Computed values

Ti2OBr6 in Pa-3 by HSE06 → E_f -1.67 eV/atom
trigonal Y2TeS2 in P-3m1, no. 164, carriers: holes by a thermal average over PBEsol's bands (fitted to HSE06's, with spin-orbit coupling) → hole transport effective mass m*_σ from HSE06 bands 0.557 m_0
orthorhombic GaVO4 (gallium vanadate) in Cmcm, no. 63 by r2SCAN → crystallographic density D_x 4.46 g/cm3, energy above the convex hull of competing phases -16 meV/atom, energy of cohesion 5.45 eV/atom
tetragonal GaZnCo4FeSc in I41md, no. 109 by PBEsol → magnetic moment 0.53 μB/atom
Ca3WO6 in P21/c, wavelength: 193, thickness: 2000, diameter: 50, bias: 3, gap: HSE06, bands: semilocal by a photodiode's simulation (drift-diffusion, with HSE06's gap and AMSET on r²SCAN's bands) → photodiode f_3dB 0.89 GHz, quantum efficiency η at λ = 193 nm 100 %, efficiency-bandwidth product 0.89 GHz, saturation current density J_sat 141.7 A/cm²
GdAu3O6 in P-1 by HSE06, on the structure from r²SCAN, of the electrons alone, at long wavelengths → birefringence at the HSE06 level 0.295, HSE06 refractive index 2.402
NiCo2(AsO4)2 in Cmce, temperature: 300 by Boltzmann equation in PET-OMat, on a structure that the potential relaxed and DFT didn't → MLIP-predicted mean relative line width of the phonon modes at 300 K from the Peierls-Boltzmann equation 1.95 %, fractional contribution of the wave-like channel to κ_ph at T = 300 K from the BTE using a machine-learning potential (MLP) 6.08 %, fractional four-phonon scattering rate Γ_4/Γ_tot of heat-carrying phonons at 300 K from the Boltzmann transport equation (BTE) using an ML interatomic potential 4.0 %, thermal-conductivity-weighted median phonon mean free path at 300 K from the BTE with a machine-learning interatomic potential 37.8 nm
CsCl-type silver fluoride by r²SCAN+rVV10 → E_f -1.17 eV/atom; vs observed: AgF (NaCl type, Fm-3m): formation enthalpy -48.5 kcal/mol (298 K)
trigonal AlGaGeSiAs2 in P3m1, no. 156, temperature: 300 by Boltzmann equation in PET-MAD, on a structure that the potential relaxed and DFT didn't → average lattice thermal conductivity at 300 K from the Boltzmann transport equation with a machine-learned potential 44.76 W/m·K, highest principal lattice thermal conductivity at 300 K from the Peierls–Boltzmann equation with a machine-learned force field 47.45 W/m·K, LTC in the most thermally resistive direction at 300 K from the phonon Boltzmann equation with MLIP force constants 39.39 W/m·K, max-to-min anisotropy ratio of the phonon thermal conductivity at 300 K from BTE calculations with a machine-learned force field 1.20, κ_L,avg (300 K, isotopically pure, BTE, MLIP) 47.33 W/m·K, MLIP-predicted mean relative line width of the phonon modes at 300 K from the Peierls-Boltzmann equation 0.32 %
tetragonal AlSb (aluminum antimonide) in P-421m, no. 113 by r²SCAN+rVV10 → magnetic moment 0.00 μB/atom
Na16Al8Ta5Nb3O40 in P1, (01-2) surface by r2SCAN → specific surface energy 1.25 J/m2
monoclinic Li5AsO5 in C2/m, no. 12 by r2SCAN → computed band gap 3.54 eV